Relaxed structures from a DFT study of these cases:
- V on Si's site with added H near the interface of nitrided SiO2 on the polar faces of 4H-SiC
- V on Si's site near the interface of nitrided SiO2 on the polar faces of 4H-SiC

They can include metastable forms and reference structures, such as a clean host or a free molecule. Learned potentials proposed many of the starting structures, and made any amorphous part.

A periodic cell (C83H4N13O62Si121V, charge +2), relaxed in r2SCAN:
284
Lattice="11.0972 0 0 -0.4268 11.089 0 -0.4669 -0.38 26.8402" pbc="T T T"
C 7.985 0.704 0.542
C 2.022 2.059 0.719
C 6.34 6.517 0.749
C 3.281 7.289 0.69
C 0.205 7.951 0.681
C 10.127 2.942 0.794
N 5.001 1.379 0.925
C 1.213 5.057 0.865
N 8.373 8.79 0.889
N 5.402 9.571 0.869
N 2.446 10.252 0.95
N 10.541 10.973 0.903
N 7.09 3.61 0.969
N 4.189 4.283 0.978
N 9.246 5.826 1.007
Si 7.102 10.013 1.239
Si 1.573 0.327 1.349
Si 9.726 1.14 1.296
Si 6.679 1.904 1.335
Si 5.025 7.854 1.262
Si 1.989 8.552 1.323
Si 10.045 9.29 1.283
Si 3.752 2.588 1.351
Si 0.759 3.331 1.417
Si 8.773 4.138 1.415
Si 5.839 4.78 1.424
Si 2.942 5.516 1.416
Si 8.046 7.079 1.392
Si 4.136 10.761 1.35
Si -0.162 6.25 1.451
C 9.682 1.136 3.217
C 6.707 1.859 3.236
C 4.991 7.774 3.192
C 1.988 8.499 3.234
C 10.124 9.241 3.214
C 7.126 10.03 3.181
C 1.575 0.379 3.256
C 3.71 2.591 3.264
C 0.741 3.334 3.297
C 8.826 4.091 3.292
C 5.852 4.831 3.298
C 2.88 5.565 3.292
C -0.123 6.288 3.31
C 7.976 7.06 3.275
C 4.139 10.736 3.253
Si 6.695 8.3 3.846
Si 3.711 9.004 3.848
Si 8.832 10.488 3.83
Si 6.278 0.144 3.861
Si 3.282 0.87 3.88
Si 0.298 1.604 3.873
Si 8.401 2.359 3.871
Si 5.427 3.093 3.883
Si 2.451 3.833 3.899
Si 10.539 4.565 3.904
Si 7.552 5.332 3.908
Si 4.581 6.065 3.893
Si 1.586 6.784 3.891
Si 9.685 7.536 3.888
Si 0.719 9.742 3.862
C 8.832 10.482 5.749
C 6.28 0.143 5.773
C 3.286 0.874 5.809
C 0.299 1.608 5.798
C 8.405 2.359 5.774
C 5.434 3.098 5.781
C 2.445 3.837 5.793
C 10.538 4.575 5.791
C 7.552 5.328 5.798
C 4.576 6.066 5.792
C 1.582 6.785 5.79
C 9.683 7.533 5.783
C 6.692 8.285 5.768
C 3.711 9.004 5.769
C 0.725 9.741 5.796
Si 1.579 0.374 6.368
Si 9.669 1.117 6.362
Si 6.704 1.865 6.402
Si 3.736 2.614 6.382
Si 0.726 3.355 6.375
Si 8.825 4.091 6.392
Si 5.85 4.83 6.411
Si 2.876 5.565 6.405
Si -0.134 6.306 6.396
Si 7.972 7.051 6.406
Si 4.995 7.783 6.409
Si 2.011 8.498 6.39
Si 10.102 9.248 6.379
Si 7.125 9.998 6.394
Si 4.157 10.726 6.381
C 9.657 1.127 8.25
C 6.699 1.87 8.303
C 3.756 2.619 8.272
C 0.711 3.368 8.264
C 8.82 4.096 8.274
C 5.847 4.828 8.31
C 2.876 5.558 8.298
C -0.141 6.315 8.283
C 7.974 7.044 8.31
C 4.992 7.78 8.314
C 2.004 8.477 8.297
C 10.102 9.234 8.281
C 7.131 9.997 8.303
C 4.174 10.732 8.287
C 1.582 0.368 8.424
Si 2.053 2.224 8.81
Si 7.961 0.635 8.939
Si 5.005 1.374 8.941
Si 10.076 2.855 8.861
Si 7.126 3.602 8.938
Si 1.157 5.12 8.895
Si 9.259 5.811 8.933
Si 6.271 6.548 8.95
Si 0.285 8.015 8.947
Si 8.394 8.759 8.946
Si 2.54 10.132 8.874
Si 10.409 10.946 8.858
Si 4.156 4.344 8.957
Si 3.299 7.261 8.964
Si 5.44 9.487 8.954
V 1.596 0.383 10.479
C 2.063 2.176 10.701
C 10.076 2.85 10.713
C 10.899 -0.111 10.787
C 7.983 0.645 10.838
C 4.991 1.374 10.841
C 7.133 3.606 10.834
C 1.155 5.119 10.76
C 9.266 5.81 10.837
C 6.271 6.552 10.848
C 8.416 8.781 10.844
C 2.491 10.172 10.818
C 4.147 4.33 10.87
C 3.277 7.269 10.873
C 0.278 8.023 10.858
C 5.42 9.492 10.86
Si 0.692 3.37 11.178
Si 9.69 1.181 11.459
Si 6.703 1.889 11.461
Si 3.736 2.609 11.51
Si 8.851 4.081 11.45
Si 5.867 4.832 11.498
Si 2.842 5.539 11.514
Si -0.133 6.282 11.505
Si 7.983 7.05 11.456
Si 4.986 7.756 11.517
Si 1.969 8.467 11.521
Si 10.119 9.256 11.508
Si 7.127 10.007 11.479
Si 4.173 10.748 11.502
H 1.573 0.38 12.715
C 0.754 3.296 12.899
C 9.738 1.173 13.343
C 6.687 1.89 13.325
C 7.998 7.063 13.316
C 3.684 2.605 13.409
C 8.905 4.055 13.362
C 5.904 4.837 13.404
C 2.824 5.507 13.441
C -0.127 6.258 13.447
C 4.967 7.729 13.433
C 1.962 8.501 13.394
C 10.126 9.321 13.408
C 7.115 10.015 13.361
C 4.128 10.721 13.386
C 1.581 0.425 13.826
Si 8.411 2.365 13.944
Si 2.214 3.746 13.922
Si -0.372 4.396 13.912
Si 7.662 5.335 13.946
Si 6.268 0.169 13.982
Si 0.341 1.863 13.996
Si 5.437 3.137 14.026
Si 9.673 7.582 13.988
Si 6.7 8.268 13.998
Si 3.681 8.982 13.965
Si 8.812 10.557 13.969
Si 3.36 0.898 14.123
Si 4.554 5.966 14.08
Si 1.565 6.728 14.115
Si 0.712 9.719 14.185
C 0.715 3.348 15.222
H 6.711 8.265 15.477
O 8.425 2.192 15.576
O 7.949 5.446 15.553
O 3.473 8.934 15.581
O 8.593 10.744 15.599
N 6.343 0.42 15.716
O 3.706 0.987 15.72
O 4.549 5.68 15.711
N 9.503 7.766 15.693
N 5.418 3.122 15.775
N 1.633 6.765 15.884
N 0.737 9.376 15.897
Si 7.966 0.757 16.23
H 0.685 3.352 16.31
Si 5.13 1.49 16.359
Si 2.144 8.394 16.354
Si 8.985 6.306 16.46
O 10.355 5.424 16.703
Si 5.021 4.509 16.766
Si -0.633 8.743 16.765
Si 0.61 6.219 17.213
O 6.129 5.188 17.733
O 7.951 0.878 17.801
O 3.916 3.926 17.836
O 8.231 6.769 17.775
O 0.023 7.641 17.765
O 2.628 8.339 17.864
O 9.74 9.663 17.87
O 4.996 1.559 17.968
O 1.164 5.617 18.628
Si 6.881 6.36 18.558
O 5.967 7.689 18.7
O 0.303 0.625 18.821
Si 4.018 2.599 18.786
O 2.555 1.945 18.948
Si 10.018 10.466 19.249
Si 7.635 0.397 19.312
O 6.046 10.347 19.337
O 2.081 10.38 19.345
Si 2.49 8.819 19.394
Si 1.748 0.707 19.561
O 9.022 -0.216 19.825
Si 5.555 8.844 19.765
O 7.441 5.814 19.959
O 3.967 8.775 20.032
O 10.152 6.206 20.131
Si 0.692 6.346 20.052
O 1.448 7.804 20.119
O 7.407 1.748 20.159
O 4.615 2.852 20.251
O -0.366 9.793 20.575
Si 8.812 5.522 20.776
O 8.93 3.897 20.889
O 1.454 0.836 21.163
O 6.264 8.445 21.153
Si 7.92 2.717 21.368
O 1.203 5.615 21.407
Si 5.128 2.632 21.767
Si 0.226 10.664 21.837
O 6.551 3.39 21.936
O 5.425 1.08 22.154
O 8.58 6.154 22.235
O 7.604 10.431 22.177
O 8.657 1.841 22.519
Si 6.616 9.209 22.517
O 10.544 0.058 22.773
O 3.985 3.128 22.781
O 1.268 9.892 22.81
Si 8.988 0.332 23.007
Si 1.3 5.771 23.008
O 5.304 9.808 23.241
O 2.36 6.913 23.445
Si 5.275 0.235 23.527
Si 7.727 6.62 23.502
O 7.336 8.174 23.483
O 1.825 4.371 23.593
O 6.391 5.715 23.665
O -0.094 6.137 23.732
O 3.718 0.222 23.886
Si 3.187 3.665 24.064
Si 2.038 10.35 24.167
O 8.646 0.019 24.581
O 4.59 7.321 24.735
O 6.143 0.861 24.772
O 4.201 4.683 24.811
Si 5.299 5.863 24.833
O 8.63 6.529 24.823
Si 2.99 7.521 24.793
O 2.567 9.052 24.951
O 1.505 0.123 25.139
O 2.658 2.53 25.095
Si 10.125 6.054 25.085
O -0.054 2.156 25.209
O 8.262 2.377 25.353
Si 7.604 0.869 25.495
O 9.991 4.473 25.468
Si 1.423 1.648 25.673
Si 9.734 2.914 25.806
O 2.508 6.696 26.123
O -0.289 7.147 26.119
O 6.148 5.856 26.209
H 0.789 4.678 26.614

A periodic cell (C83H4N13O62Si121V, charge +2), relaxed in r2SCAN:
284
Lattice="11.0972 0 0 -0.4268 11.089 0 -0.4669 -0.38 26.8402" pbc="T T T"
C 7.982 0.703 0.54
C 2.022 2.059 0.711
C 6.34 6.515 0.746
C 3.282 7.287 0.686
C 0.205 7.95 0.678
C 10.127 2.94 0.79
N 5.001 1.378 0.919
C 1.213 5.059 0.859
N 8.371 8.788 0.882
N 5.402 9.568 0.861
N 2.446 10.251 0.939
N 10.539 10.972 0.894
N 7.091 3.608 0.968
N 4.189 4.285 0.97
N 9.247 5.825 1.005
Si 7.1 10.01 1.236
Si 1.573 0.326 1.344
Si 9.724 1.137 1.292
Si 6.677 1.902 1.335
Si 3.752 2.589 1.346
Si 5.025 7.852 1.26
Si 1.991 8.552 1.317
Si 10.043 9.29 1.278
Si 4.136 10.759 1.343
Si 0.76 3.332 1.411
Si 8.774 4.135 1.414
Si 5.838 4.778 1.421
Si 2.942 5.515 1.414
Si 8.046 7.077 1.389
Si -0.161 6.25 1.452
C 1.575 0.378 3.244
C 9.679 1.134 3.207
C 6.705 1.858 3.236
C 4.991 7.773 3.189
C 1.99 8.497 3.224
C 10.122 9.239 3.203
C 7.125 10.029 3.179
C 4.139 10.734 3.24
C 3.71 2.592 3.253
C 0.743 3.335 3.286
C 8.827 4.088 3.291
C 5.852 4.829 3.296
C 2.88 5.563 3.29
C -0.122 6.287 3.312
C 7.977 7.057 3.273
Si 6.694 8.298 3.841
Si 3.709 9.006 3.843
Si 8.833 10.487 3.825
Si 6.273 0.141 3.858
Si 3.286 0.871 3.87
Si 0.296 1.606 3.863
Si 8.402 2.354 3.87
Si 5.423 3.09 3.882
Si 2.451 3.829 3.897
Si 10.543 4.56 3.903
Si 7.553 5.327 3.903
Si 4.581 6.064 3.889
Si 1.589 6.786 3.889
Si 9.686 7.538 3.885
Si 0.718 9.737 3.851
C 8.832 10.48 5.748
C 6.271 0.141 5.773
C 3.291 0.875 5.776
C 0.295 1.608 5.767
C 8.405 2.353 5.774
C 5.429 3.095 5.784
C 2.445 3.835 5.793
C 10.544 4.566 5.793
C 7.553 5.322 5.794
C 4.577 6.065 5.789
C 1.586 6.79 5.792
C 9.684 7.535 5.786
C 6.69 8.283 5.763
C 3.711 9.006 5.764
C 0.724 9.735 5.765
Si 1.582 0.374 6.355
Si 9.682 1.115 6.361
Si 6.702 1.861 6.398
Si 3.726 2.602 6.389
Si 0.732 3.336 6.383
Si 8.828 4.084 6.387
Si 5.848 4.824 6.405
Si 2.875 5.564 6.4
Si -0.13 6.298 6.382
Si 7.971 7.045 6.39
Si 4.992 7.784 6.402
Si 2.011 8.513 6.389
Si 10.112 9.255 6.375
Si 7.119 10 6.378
Si 4.14 10.73 6.388
C 1.587 0.372 8.256
C 9.678 1.114 8.257
C 6.703 1.864 8.303
C 3.734 2.606 8.287
C 0.73 3.338 8.284
C 8.823 4.09 8.273
C 5.844 4.821 8.308
C 2.876 5.565 8.295
C -0.135 6.298 8.271
C 7.973 7.036 8.297
C 4.99 7.781 8.312
C 2.013 8.515 8.309
C 10.114 9.255 8.313
C 7.114 10.002 8.289
C 4.138 10.732 8.309
Si -0.121 -0.078 8.849
Si 2.033 2.092 8.842
Si 7.979 0.632 8.921
Si 4.998 1.371 8.931
Si 10.086 2.844 8.853
Si 7.126 3.595 8.927
Si 4.143 4.331 8.941
Si 1.166 5.093 8.878
Si 9.263 5.803 8.916
Si 6.264 6.543 8.936
Si 0.315 7.995 8.889
Si 8.37 8.761 8.88
Si 5.413 9.497 8.941
Si 2.433 10.241 8.912
Si 3.291 7.28 8.952
C 2.056 2.082 10.726
C 10.081 2.834 10.714
C 1.165 5.104 10.749
C -0.138 -0.093 10.781
C 7.987 0.634 10.834
C 4.998 1.371 10.838
C 7.136 3.601 10.831
C 9.27 5.802 10.829
C 6.27 6.546 10.842
C 0.3 7.988 10.829
C 8.371 8.766 10.805
C 4.142 4.332 10.861
C 3.273 7.281 10.874
C 5.413 9.49 10.858
C 2.431 10.225 10.858
Si 10.097 9.225 11.05
Si 0.712 3.347 11.155
Si 8.857 4.068 11.441
Si 7.982 7.027 11.445
V 1.597 0.414 11.527
Si 9.684 1.164 11.457
Si 6.704 1.886 11.455
Si 3.735 2.609 11.49
Si 5.866 4.825 11.49
Si 2.843 5.543 11.503
Si -0.129 6.254 11.494
Si 4.988 7.754 11.508
Si 1.979 8.488 11.527
Si 7.114 10.017 11.481
Si 4.167 10.746 11.495
H 10.387 9.845 12.671
C 0.749 3.317 12.881
C 6.69 1.891 13.323
C 8.014 7.073 13.306
C 9.729 1.169 13.358
C 3.699 2.615 13.389
C 8.909 4.057 13.359
C 5.914 4.84 13.403
C 2.831 5.505 13.436
C -0.115 6.257 13.443
C 4.978 7.725 13.426
C 1.967 8.491 13.409
C 7.122 10.016 13.371
C 4.145 10.715 13.381
C 1.604 0.41 13.582
C 10.136 9.363 13.634
Si 0.359 1.846 13.933
Si 8.404 2.376 13.949
Si 2.224 3.742 13.904
Si -0.371 4.387 13.909
Si 7.671 5.339 13.941
Si 6.263 0.175 13.986
Si 5.437 3.142 14.021
Si 9.691 7.564 13.989
Si 6.707 8.265 13.996
Si 3.702 8.977 13.964
Si 3.361 0.901 14.053
Si 4.56 5.966 14.076
Si 1.578 6.724 14.122
Si 8.77 10.594 14.056
Si 0.791 9.743 14.236
C 0.743 3.319 15.204
O 7.971 5.467 15.546
H 6.726 8.251 15.475
O 8.388 2.229 15.584
O 3.515 8.913 15.584
N 6.298 0.44 15.718
O 3.644 0.986 15.669
O 4.548 5.691 15.708
N 9.545 7.775 15.694
O 8.523 10.788 15.665
N 5.379 3.125 15.771
N 1.646 6.767 15.891
N 0.814 9.407 15.94
Si 7.899 0.816 16.261
Si 5.06 1.493 16.338
H 0.721 3.289 16.292
Si 2.198 8.38 16.377
Si 9 6.321 16.466
O 10.367 5.431 16.712
Si 5.01 4.517 16.766
Si -0.586 8.755 16.77
Si 0.625 6.219 17.224
O 6.13 5.199 17.72
O 7.877 0.95 17.827
O 3.909 3.943 17.844
O 8.223 6.796 17.763
O 0.052 7.649 17.77
O 4.925 1.546 17.944
O 2.679 8.312 17.885
O 9.77 9.675 17.857
O 1.174 5.616 18.637
Si 6.876 6.372 18.552
O 5.953 7.695 18.706
O 0.286 0.645 18.837
Si 3.994 2.608 18.788
O 2.528 1.966 18.963
Si 10.011 10.473 19.247
Si 7.607 0.41 19.328
O 2.062 10.378 19.313
O 6.021 10.359 19.342
Si 2.493 8.822 19.405
Si 1.738 0.71 19.564
O 8.998 -0.233 19.788
Si 5.548 8.852 19.776
O 7.447 5.817 19.944
O 10.153 6.204 20.125
Si 0.694 6.347 20.06
O 1.444 7.809 20.122
O 3.961 8.794 20.064
O 7.402 1.746 20.199
O 4.622 2.846 20.241
O -0.381 9.8 20.576
Si 8.81 5.53 20.776
O 8.921 3.905 20.902
O 1.465 0.822 21.168
O 6.277 8.454 21.152
Si 7.913 2.729 21.394
O 1.203 5.615 21.412
Si 5.118 2.635 21.767
Si 0.22 10.662 21.843
O 6.537 3.402 21.947
O 5.417 1.086 22.156
O 8.576 6.177 22.225
O 7.607 10.448 22.17
O 8.654 1.857 22.543
Si 6.624 9.222 22.517
O 10.541 0.073 22.771
O 3.962 3.132 22.761
O 1.256 9.881 22.813
Si 8.986 0.343 23.017
Si 1.296 5.775 23.015
O 5.308 9.814 23.235
O 2.357 6.917 23.442
Si 5.27 0.238 23.528
Si 7.728 6.633 23.502
O 7.347 8.19 23.484
O 1.817 4.375 23.603
O 6.393 5.728 23.657
O -0.102 6.141 23.728
O 3.712 0.215 23.877
Si 3.182 3.665 24.06
Si 2.032 10.345 24.167
O 8.639 0.015 24.584
O 4.59 7.322 24.724
O 6.138 0.863 24.77
O 4.207 4.68 24.795
Si 5.3 5.865 24.827
O 8.629 6.532 24.821
Si 2.99 7.52 24.791
O 2.565 9.051 24.951
O 1.499 0.123 25.132
O 2.659 2.526 25.086
Si 10.123 6.054 25.086
O -0.056 2.157 25.202
O 8.26 2.375 25.351
Si 7.598 0.869 25.5
O 9.986 4.472 25.46
Si 1.421 1.649 25.67
Si 9.731 2.913 25.805
O 2.514 6.689 26.117
O -0.287 7.145 26.116
O 6.145 5.856 26.204
H 0.79 4.686 26.609

A periodic cell (C83H4N13O62Si121V, charge +2), relaxed in r2SCAN:
284
Lattice="11.0972 0 0 -0.4268 11.089 0 -0.4669 -0.38 26.8402" pbc="T T T"
C 7.99 0.71 0.543
C 2.031 2.067 0.713
C 6.348 6.522 0.748
C 3.291 7.294 0.686
C 0.214 7.957 0.679
C 10.134 2.947 0.793
N 5.012 1.387 0.922
C 1.221 5.066 0.862
N 8.381 8.796 0.885
N 5.412 9.575 0.863
N 2.457 10.259 0.941
N 10.549 10.98 0.897
N 7.101 3.616 0.971
N 4.199 4.293 0.972
N 9.257 5.832 1.007
Si 7.11 10.018 1.24
Si 1.583 0.333 1.348
Si 9.733 1.145 1.295
Si 6.688 1.91 1.339
Si 3.762 2.597 1.347
Si 5.034 7.86 1.263
Si 2 8.559 1.317
Si 10.052 9.298 1.282
Si 4.146 10.767 1.347
Si 0.769 3.34 1.413
Si 8.783 4.143 1.419
Si 5.848 4.786 1.425
Si 2.951 5.524 1.416
Si 8.055 7.085 1.392
Si -0.151 6.259 1.455
C 1.585 0.387 3.247
C 9.69 1.143 3.21
C 6.717 1.866 3.24
C 5.001 7.782 3.192
C 2 8.506 3.224
C 10.132 9.249 3.207
C 7.136 10.037 3.182
C 4.151 10.742 3.244
C 3.721 2.601 3.255
C 0.752 3.344 3.289
C 8.837 4.097 3.296
C 5.863 4.838 3.299
C 2.889 5.573 3.291
C -0.113 6.298 3.314
C 7.987 7.067 3.276
Si 6.706 8.307 3.846
Si 3.719 9.014 3.846
Si 8.844 10.496 3.831
Si 6.286 0.149 3.862
Si 3.296 0.879 3.872
Si 0.306 1.615 3.866
Si 8.415 2.362 3.875
Si 5.435 3.1 3.883
Si 2.461 3.839 3.896
Si 10.552 4.572 3.906
Si 7.564 5.339 3.909
Si 4.591 6.073 3.891
Si 1.598 6.795 3.892
Si 9.697 7.549 3.892
Si 0.729 9.747 3.855
C 6.288 0.148 5.777
C 3.302 0.884 5.779
C 0.308 1.619 5.772
C 8.422 2.362 5.782
C 5.445 3.105 5.783
C 2.455 3.846 5.791
C 10.553 4.583 5.796
C 7.565 5.337 5.8
C 4.587 6.074 5.79
C 1.594 6.8 5.795
C 9.696 7.549 5.793
C 6.702 8.293 5.768
C 3.72 9.013 5.767
C 0.735 9.746 5.768
C 8.845 10.491 5.752
Si 1.591 0.382 6.36
Si 9.697 1.121 6.372
Si 6.717 1.87 6.399
Si 3.741 2.614 6.38
Si 0.74 3.352 6.377
Si 8.839 4.097 6.391
Si 5.861 4.837 6.405
Si 2.884 5.575 6.399
Si -0.121 6.316 6.396
Si 7.985 7.062 6.405
Si 5.003 7.793 6.402
Si 2.017 8.521 6.395
Si 10.125 9.269 6.389
Si 7.137 10.007 6.391
Si 4.155 10.738 6.383
C 1.598 0.383 8.273
C 9.699 1.118 8.276
C 6.718 1.873 8.304
C 3.751 2.62 8.275
C 0.735 3.359 8.275
C 8.834 4.103 8.276
C 5.857 4.835 8.308
C 2.884 5.575 8.295
C -0.127 6.322 8.287
C 7.989 7.059 8.314
C 5 7.788 8.31
C 2.013 8.518 8.315
C 10.13 9.273 8.311
C 7.139 10.005 8.303
C 4.158 10.739 8.3
Si 2.044 2.124 8.807
Si -0.112 -0.093 8.883
Si 7.993 0.638 8.926
Si 5.013 1.379 8.918
Si 10.094 2.856 8.852
Si 7.138 3.606 8.925
Si 4.156 4.345 8.932
Si 1.17 5.113 8.88
Si 9.272 5.818 8.925
Si 6.281 6.559 8.938
Si 3.299 7.29 8.948
Si 0.3 8.03 8.941
Si 8.419 8.783 8.936
Si 5.435 9.501 8.934
Si 2.456 10.237 8.888
C 2.071 2.148 10.683
C 10.083 2.854 10.713
C -0.095 -0.082 10.848
C 8.003 0.641 10.838
C 5.009 1.375 10.827
C 7.141 3.608 10.83
C 1.167 5.117 10.756
C 9.274 5.813 10.838
C 6.28 6.557 10.844
C 8.429 8.793 10.845
C 5.428 9.489 10.847
C 2.464 10.209 10.829
C 4.152 4.343 10.854
C 3.284 7.282 10.871
C 0.285 8.021 10.864
Si 0.704 3.368 11.157
V 1.662 0.456 11.365
Si 6.716 1.89 11.447
Si 8.857 4.083 11.443
Si 7.993 7.053 11.45
Si 9.699 1.187 11.459
Si 3.752 2.622 11.463
Si 5.875 4.835 11.485
Si 2.847 5.548 11.498
Si -0.126 6.28 11.496
Si 4.994 7.757 11.505
Si 1.975 8.474 11.512
Si 10.128 9.253 11.507
Si 7.133 10.008 11.469
Si 4.185 10.74 11.464
H 0.763 0.067 12.902
C 0.739 3.305 12.888
C 6.679 1.885 13.315
C 7.994 7.059 13.316
C 9.723 1.177 13.361
C 3.673 2.6 13.365
C 8.899 4.052 13.366
C 5.899 4.829 13.399
C 2.827 5.499 13.434
C 4.969 7.722 13.429
C 1.966 8.48 13.399
C 10.119 9.309 13.427
C 7.109 10.011 13.355
C 4.129 10.701 13.352
C -0.127 6.256 13.45
C 1.513 0.398 13.657
Si 2.214 3.744 13.899
Si -0.384 4.406 13.904
Si 7.654 5.331 13.943
Si 6.258 0.163 13.965
Si 3.363 0.883 14
Si 0.303 1.905 14.003
Si 8.389 2.367 13.95
Si 5.425 3.129 14.01
Si 9.664 7.567 13.995
Si 6.698 8.263 13.995
Si 3.686 8.966 13.963
Si 8.791 10.552 13.986
Si 4.554 5.96 14.076
Si 1.567 6.709 14.119
Si 0.711 9.635 14.21
C 0.734 3.356 15.222
H 6.711 8.264 15.475
O 3.615 0.957 15.617
O 8.376 2.19 15.583
O 7.94 5.441 15.552
O 3.478 8.923 15.581
O 8.543 10.746 15.609
N 6.284 0.411 15.698
O 4.542 5.674 15.707
N 9.502 7.756 15.7
N 5.351 3.099 15.758
N 1.632 6.752 15.89
N 0.747 9.365 15.913
Si 7.904 0.756 16.232
Si 5.037 1.461 16.311
H 0.713 3.344 16.309
Si 2.161 8.373 16.366
Si 8.972 6.297 16.467
O 10.346 5.416 16.707
Si 4.996 4.494 16.762
Si -0.637 8.728 16.775
Si 0.604 6.205 17.22
O 6.112 5.168 17.727
O 7.884 0.867 17.8
O 3.891 3.915 17.834
O 8.204 6.764 17.771
O 0.023 7.63 17.769
O 4.881 1.506 17.915
O 2.636 8.327 17.875
O 9.737 9.654 17.869
O 1.159 5.604 18.631
Si 6.856 6.343 18.56
O 5.933 7.666 18.712
O 0.264 0.622 18.833
Si 3.97 2.577 18.773
O 2.495 1.955 18.95
Si 7.597 0.377 19.315
O 6.005 10.332 19.34
O 2.049 10.375 19.329
Si 9.993 10.452 19.257
Si 2.469 8.816 19.404
Si 1.713 0.701 19.566
O 8.983 -0.253 19.806
Si 5.527 8.827 19.778
O 7.428 5.797 19.954
O 10.138 6.186 20.12
Si 0.678 6.334 20.056
O 1.421 7.799 20.115
O 3.939 8.771 20.053
O 7.391 1.731 20.159
O 4.605 2.799 20.224
O -0.39 9.787 20.584
Si 8.799 5.507 20.774
O 8.914 3.882 20.884
O 1.438 0.824 21.167
O 6.245 8.436 21.161
Si 7.899 2.707 21.366
O 1.193 5.609 21.409
Si 5.108 2.614 21.752
Si 0.208 10.657 21.848
O 6.525 3.387 21.913
O 5.419 1.071 22.157
O 8.577 6.147 22.229
O 7.597 10.421 22.17
O 8.631 1.834 22.519
Si 6.609 9.202 22.523
O 3.957 3.124 22.748
O 10.527 0.061 22.776
O 1.254 9.884 22.815
Si 8.969 0.327 23.011
Si 1.294 5.771 23.012
O 5.305 9.805 23.253
O 2.356 6.912 23.438
Si 5.271 0.232 23.536
Si 7.73 6.611 23.504
O 7.338 8.165 23.479
O 1.818 4.37 23.596
O 6.399 5.702 23.663
O -0.1 6.14 23.73
O 3.711 0.215 23.878
Si 3.183 3.658 24.051
Si 2.032 10.344 24.169
O 8.627 0.009 24.58
O 4.593 7.312 24.707
O 6.136 0.867 24.775
O 4.208 4.669 24.788
Si 5.301 5.854 24.826
O 8.632 6.528 24.823
Si 2.995 7.515 24.785
O 2.569 9.046 24.946
O 1.501 0.12 25.137
O 2.661 2.52 25.078
Si 10.127 6.055 25.09
O -0.052 2.156 25.204
O 8.268 2.373 25.348
Si 7.599 0.871 25.503
O 9.994 4.472 25.463
Si 1.425 1.648 25.672
Si 9.737 2.914 25.807
O 2.526 6.69 26.117
O -0.283 7.15 26.116
O 6.142 5.856 26.205
H 0.799 4.693 26.611
